Crystal  Symmetry  Case  Functional  Size of cubic forces relative to harmonic forces in per cent for classical thermal motion  Γ_4ph as a percentage of Γ_total for heat-carrying phonons  100 × κC/(κP + κC)
Co5MnSe8  F-43m  300 K  r2SCAN  17  4  2
monoclinic double perovskite strontium cobalt tungstate  -  300 K  r2SCAN+U  15  9  13